Computed values

Compound; Space group; Method; Mean distance d_avg of the 7 nearest atoms from the Pd site [Å]
LaPdAl; C2/m; DFT (r2SCAN); 2.765